Simulation summary

With DFT-HSE06, we obtain for Sr substituting for Ca in Ca2PdZn4Si3 [P-4m2] (1 in 8) a ΔE_sub of 0.00 eV.

Calculations on N substituting for O in Rb3WO3F3 [R3] (1 in 9) with r2SCAN+rVV10 yield a M_tot per cell of 1 μ_B.